{"formula": "melt-quenched amorphous InGaZnO4 (quench rate 270 K/ps)", "case": "O atom (neighbours Zn at 1.98 Å (which has 4 O), Zn at 1.98 Å (5 O), In at 2.08 Å (4 O), Zn at 2.19 Å (4 O); 3.14 Å from the defect) at an O vacancy holding one H (charge -1; as H on metal; the missing O was bonded to 2 In and 1 Ga; nearest metals Ga at 1.6 Å, In at 2.1 Å, In at 2.7 Å, Ga at 3.5 Å and Ga at 3.6 Å)", "xc": "HSE06 on r2SCAN geometries", "remark": "such values missed their lab check; a learned potential made the glass; it may ionize in a larger cell; metals trap two of the electrons, and in HSE06 such forms are almost never as stable as charge +1", "quadrupole coupling C_Q of ¹⁷O [MHz]": -3.40, "field-gradient asymmetry η": 0.62}